Calculated properties

- a-HfO2 on a-Al2O3, O atom (bonded to 3 Al at 1.73 to 1.89 Å; 1.8 Å from the defect's centre; 3.1 Å into the amorphous Al2O3 from the interface) at an O vacancy (charge +2; 1.9 Å into the amorphous Al2O3 from the interface) in a stack: r2SCAN ΔSCF on HSE06 geometries (remark: atoms' shifts narrowly missed their lab check; one small model of the interface; includes a wider rearrangement of the stack) O 1s XPS peak shift toward higher binding energy from the average position inside the amorphous Al2O3 before the defect is introduced 0.65 eV
- m-phase HfO2(001) on an amorphous SiO2 layer, O atom (bonded to 4 Hf at 2.07 to 2.35 Å; 2.6 Å from the defect's centre; 2.4 Å into the monoclinic HfO2 from the interface) at an O vacancy (charge +2; 3.5 Å into the monoclinic HfO2 from the interface) in a stack: PBEsol ΔSCF on HSE06 geometries (remark: atoms' shifts narrowly missed their lab check; one small model of the interface; atoms move off their sites; the defect has rebonded away from its first site) O 1s BE shift vs. the same atom without the defect 0.64 eV, O 1s ΔBE, initial-state part (with defect minus without, same atom) 0.67 eV, O 1s ΔBE, final-state part (with defect minus without, same atom) -0.03 eV
- pristine β-Si3N4(0001), O atom (in CO; bonded to C) of reacted Mo(CO)6 (split into C5MoO5 (on N and Si) and CO (on N and Si)), areal coverage of 0.67 per square nanometer: r2SCAN ΔSCF on r2SCAN+rVV10 geometries (remark: not checked against measurements; the surface is metastable, as it has a lower form; other products may be lower; less sure, as electrons probably drifted into a level that the hole pulls down) ΔEB(O 1s) vs. O bonded to C in gas-phase molybdenum hexacarbonyl -3.13 eV, final-state (screening) part of the O 1s shift (relative to O bonded to C in gaseous hexacarbonylmolybdenum) -1.10 eV
- amorphous In-Zn mixed oxide with a molar In-to-Zn ratio of 5:1, O atom (neighbours In at 2.08 Å (which has 5 O), In at 2.09 Å (5 O), Zn at 2.18 Å (5 O), In at 2.38 Å (5 O); 1.88 Å from the defect) at an O vacancy (charge +2; the missing O was bonded to 2 In and 1 Zn; nearest metals Zn at 2.3 Å, In at 2.3 Å, In at 2.5 Å, Zn at 3.0 Å and Zn at 3.1 Å): HSE06 ΔSCF on r2SCAN geometries (remark: not checked against measurements; a learned potential made the glass; without the cell's charged background, about 0.2 eV higher per unit of positive charge) O 1s BE shift vs. mean O BE of the defect-free film 0.64 eV
- amorphous In-Ga mixed oxide with a molar In-to-Ga ratio of 3:1, O atom (neighbours Ga at 1.86 Å (which has 4 O), In at 2.14 Å (6 O), In at 2.32 Å (6 O), In at 2.39 Å (6 O)), melt-quench model no. 7, without defects: r2SCAN ΔSCF (remark: not checked against measurements; a learned potential made the glass) O 1s BE shift vs. mean O BE of the defect-free film -0.02 eV
- La2O3(0001) (hexagonal, hydroxylated, 10.0 OH/nm²), O atom (in C6H17N2OZr; bonded to H and Zr, and to La of the surface; accepting an H bond from O) of the adsorbed product of the step O-Zr(NEtMe)3* + H2O → O-Zr(NEtMe)2(OH)* + HNEtMe (earlier: Zr(NEtMe)4 binds at O-H and loses NEtMe as HNEtMe), areal coverage of 0.83 per square nanometer: r2SCAN ΔSCF on r2SCAN+rVV10 geometries (remark: its lab check passed, but had no case like this; one of several forms of this termination; the surface is metastable, as it has a lower form; the substrate's O line converged slowly; the product may have lower forms; a little less sure, as it converged slowly) binding energy offset of the oxygen 1s photoemission peak from the substrate's own peak 2.97 eV, ΔBE_final(O 1s) vs. substrate peak 1.40 eV
- amorphous In-Ga mixed oxide with a molar In-to-Ga ratio of 1:5, O atom (of a hydroxyl; neighbours Ga at 1.84 Å (which has 4 O), In at 2.10 Å (6 O); H at 0.987 Å; 0.99 Å from the defect) at interstitial H (charge -1; as a hydroxyl; nearest metals Ga at 2.2 Å, In at 2.6 Å, Ga at 2.8 Å, Ga at 2.8 Å and Ga at 3.1 Å): HSE06 ΔSCF on r2SCAN geometries (remark: a learned potential made the glass; metals trap two of the electrons, and in HSE06 such forms are almost never as stable as charge +1; includes a lasting rearrangement of the glass; without the cell's charged background, about 0.2 eV higher per unit of positive charge) O 1s BE shift vs. mean O BE of the defect-free film 0.53 eV
- hydroxylated MgO(111) surface with 13.1 bridging OH groups per nm², O atom (in C5H5MgO3; bonded to 2 O) of the adsorbed product of the step O-Mg(C5H5)* + O3 → O-Mg(C5H5O3)* (earlier: MgCp2 binds at O-H and loses Cp as CpH), areal coverage of 1.09 per square nanometer: r2SCAN ΔSCF on r2SCAN+rVV10 geometries (remark: not checked against measurements; the product may have lower forms; less sure, as electrons probably drifted into a level that the hole pulls down) ΔBE(O 1s) relative to the O atom bonded to 2 O atoms in O3(g) -10.33 eV, screening contribution to the O 1s CLS vs. O bonded to 2 O in gas-phase O3 -2.73 eV
- amorphous In-Zn oxide (In:Zn = 2:1), O atom (of a hydroxyl; neighbours In at 2.25 Å (which has 6 O), In at 2.29 Å (6 O), In at 2.30 Å (6 O); H at 0.983 Å; 0.98 Å from the defect) at interstitial H (charge +1; as a hydroxyl; nearest metals Zn at 2.4 Å, In at 2.5 Å, In at 2.6 Å, In at 2.7 Å and Zn at 2.8 Å): HSE06 ΔSCF on r2SCAN geometries (remark: a learned potential made the glass; without the cell's charged background, about 0.2 eV higher per unit of positive charge) O 1s BE shift vs. mean O BE of the defect-free film 1.76 eV
- HfO2/SiO2 on Si(001), O atom (bonded to 3 Hf at 2.02 to 2.35 Å; 1.8 Å from the defect's centre; 4.9 Å into the amorphous HfO2 from the SiO2/HfO2 interface nearest the channel's lower face) at an O vacancy (charge +2; 4.5 Å into the amorphous HfO2 from the SiO2/HfO2 interface nearest the channel's upper face) in a stack: HSE06 ΔSCF (remark: atoms' shifts narrowly missed their lab check; one small model of the interface; includes a wider rearrangement of the stack; a final state kept from drawing electrons into an empty level) O 1s BE shift vs. the same atom without the defect 0.25 eV
- amorphous In-Ga-Zn oxide (In:Ga:Zn = 2:1:1), O atom (neighbours Ga at 1.82 Å (which has 4 O), In at 2.25 Å (6 O), In at 2.31 Å (6 O), In at 2.39 Å (6 O); 2.19 Å from the defect) at an O vacancy (charge +2; the missing O was bonded to 2 In and 1 Ga; nearest metals In at 2.0 Å, In at 2.3 Å, Ga at 2.5 Å, In at 3.1 Å and In at 3.4 Å): HSE06 ΔSCF on r2SCAN geometries (remark: not checked against measurements; a learned potential made the glass; includes a lasting rearrangement of the glass; without the cell's charged background, about 0.2 eV higher per unit of positive charge) O 1s BE shift vs. mean O BE of the defect-free film 0.70 eV
- β-Ga2O3 in C2/m, In on Ga's site next to In on Ga's site, charge 0, on the Ga site with 6 O at 1.94 to 2.07 Å, atom: O with 3 Ga at 1.85 to 1.95 Å, 3.3 Å from the defect: r2SCAN ΔSCF (remark: such values missed their lab check) oxygen 1s core-electron binding energy minus its value at the same site in the defect-free lattice 0.12 eV, ΔEB(O 1s) relative to the perfect-crystal O site average 0.24 eV, initial-state component of the oxygen 1s XPS chemical shift, referenced to the same crystallographic site in the defect-free host 0.17 eV, final-state relaxation contribution to the O 1s BE shift from the perfect-lattice value at the same site -0.05 eV